Calculated properties

Within r2SCAN+U, TlInUCl6 (space group P-31c) is found to have an electric field gradient (EFG) Vzz at thallium nuclei of 4.25 ×10²¹ V/m², a thallium electric field gradient (EFG) asymmetry parameter of 0.00, an electric field gradient (EFG) Vzz at indium nuclei of 1.96 ×10²¹ V/m², an indium electric field gradient (EFG) asymmetry parameter of 0.00, an absolute value of the nuclear quadrupole coupling constant of indium of 36.6 MHz and a highest pure quadrupole resonance frequency of indium of 6.10 MHz.
La4SbP3 (space group Pmmm) was studied in r2SCAN+rVV10, where its plasma energy ħω_p equals 0.56 eV, its Fermi velocity vF (rms) equals 3.17 ×10⁵ m/s, its ρ0λ product equals 530 ×10⁻¹⁶ Ω m², its smallest principal plasma frequency equals 0.54 eV, its maximum plasma frequency equals 0.60 eV and its best-axis ρλ equals 512 ×10⁻¹⁶ Ω m².
Within r2SCAN+rVV10, AgIrTe2 (space group R-3m) is found to have an effective mass of conduction electrons within the a–b plane of 0.27 m₀ and a c-axis electron effective mass of 0.23 m₀.
Within r2SCAN+rVV10, Ca2SBr2 (space group R-3m) is found to have an energy above the convex hull of 9 meV per atom, a crystal binding energy relative to isolated atoms of 4.46 eV/atom and a D_calc of 3.22 g/cm³.
MnGa2O4 (space group I-4) was studied in r2SCAN+U, where its formation energy per atom equals -2.05 eV/atom.
K2AgRhF6 (space group Fm-3m) was studied in r2SCAN, where its distance between the nearest rhodium and fluorine atoms equals 1.99 Å, its distance between the nearest silver and fluorine atoms equals 2.31 Å and its distance between the nearest potassium and fluorine atoms equals 3.04 Å.
Within HSE06, S2I2O11 (space group Pna2_1) is found to have a computed band gap of 4.36 eV.
Eu(NH3)2(BH4)2 (space group Pbcn) was studied in r2SCAN+rVV10, where its magnetic moment equals 0.37 μB/atom.
BaLaTi2O6 (space group P4/mmm) was studied in r2SCAN+U, where its per-atom electron population of the occupied Ba(5p) states equals 5.9, its occupied Ba 5p band center relative to the Fermi level equals -13.76 eV, its per-atom electron population of the occupied La(5d) states equals 1.1, its occupied La 5d band center relative to the Fermi level equals -5.97 eV, its per-atom electron population of the occupied La(4f) states equals 0.2 and its occupied La 4f band center relative to the Fermi level equals -4.73 eV.
CuGa3As2Te2 (space group P-4m2) was studied in GW (G0W0 from r2SCAN), where its Z factor at the valence band edge equals 0.72 and its renormalisation factor Z at the conduction-band minimum equals 0.75.
Within r2SCAN+rVV10, AuIr2Te4 (space group Fd-3m) is found to have a N(EF) of 0.48 per eV per atom.
Within r2SCAN+rVV10 shifted to the HSE06 gap, KInCl3 (space group P-3) is found to have a RI at 589 nm (polarization ⊥ c) of 1.80 and a nc(589 nm) of 1.90.